formula & symmetry & functional & real dielectric function ε$_{1}$(633 nm) & imaginary dielectric function ε$_{2}$(633 nm) \\
\hline
Sc2ZrCo & Cmcm & DFT-r2SCAN & 2.8 & 20 \\
WPd$_{9}$Zn$_{2}$ & P4/mmm, no. 123 & DFT-r2SCAN & -12 & 32 \\
La$_{3}$In$_{4}$Al$_{2}$ & C2/m, no. 12 & DFT-r2SCAN & -4.6 & 23 \\
Ba2Cu3 & R-3m & DFT-r2SCAN & -3.1 & 8.9 \\
FePt$_{3}$ & I4/mmm, no. 139 & DFT-r2SCAN & -8.6 & 37 \\
Ti2Rh5Al & Pbam & DFT-r2SCAN & 17 & 34 \\
BaAu$_{5}$ & P6/mmm, no. 191 & DFT-r2SCAN & -4.6 & 9.8 \\
YCu$_{4}$Ga$_{8}$ & I4/mmm, no. 139 & DFT-r2SCAN & -17 & 38 \\
Mn$_{4}$GaSiC$_{2}$ & P-6m2, no. 187 & DFT-r2SCAN & 8.8 & 30 \\
SrCa2Mg9 & R-3m & DFT-r2SCAN & -13 & 10 \\
La2IrCu3 & Fmmm & DFT-r2SCAN & -0.45 & 20 \\
Y$_{3}$ScS$_{4}$ & Cmmm, no. 65 & DFT-r2SCAN & -7.1 & 1.8 \\
Zn$_{2}$Ga & Cmcm, no. 63 & DFT-r2SCAN & -28 & 35 \\
MgHfZr$_{2}$ & R-3m, no. 166 & DFT-r2SCAN & 0.73 & 25 \\
PbEu$_{2}$S$_{3}$ & P-3m1, no. 164 & r2SCAN+rVV10 & 6.8 & 2.9 \\
ZrTa$_{2}$Sn & Cmcm, no. 63 & DFT-r2SCAN & 2.6 & 21 \\